Computed values

Crystal  Symmetry  Theory  Calculated band gap [eV]
K<sub>4</sub>CuF<sub>5</sub>  R-3m  HSE06  4.2